Ba<sub>2</sub>Sr<sub>3</sub>Pd (space group #71), -0.8% biaxial strain in the (001) plane by PET-OMAD-S (machine-learned potential) => atomic volume 46.9 A^3/atom
Rb<sub>2</sub>NaLuF<sub>6</sub> (space group #87) by DFT (r2SCAN) => static ε<sub>r</sub> 8.8
Zr<sub>3</sub>FeZn<sub>2</sub> (space group #123) by PBEsol+SOC => net magnetization 0.08 μ_B/atom
ZnCdTe<sub>2</sub> (space group #115) by mBEEF => mixing energy relative to CdTe and ZnTe in the F-43m structure 13.81 meV per atom
CaMn<sub>2</sub>Sb<sub>2</sub> (space group #11) by hybrid DFT (HSE06) (remark: doubtful) => atomic volume 26.4 A^3/atom
CsKBr<sub>2</sub> (space group #166), at 3 GPa by DFT (PBEsol) => atomic volume 34.8 A^3/atom
AlTe (space group #140) by DFT (r2SCAN) => formation energy per atom -0.17 eV/atom
Cu<sub>4</sub>Zn<sub>2</sub>Si<sub>2</sub>SeS<sub>7</sub> (space group #6) by DFT (PBEsol) => formation energy per atom -0.57 eV/atom
ZrTi2Se6 (space group R-3) by rVV10 => frequency of the lowest Γ-point optical mode (negative values denote imaginary frequencies) 70.25 cm^-1
GaGeSb (space group #166) by DFT (LDA) => atomic volume 25.9 A^3/atom
W<sub>3</sub>Zn<sub>2</sub>CdGe<sub>6</sub> (space group #69) by DFT (PBEsol) (remark: without LO-TO splitting) => highest Γ-point phonon frequency 232 cm^-1
ZnIn3PTe4 (space group P1) by DFT (r2SCAN) => directionally averaged hole effective mass (harmonic mean) 0.254 m₀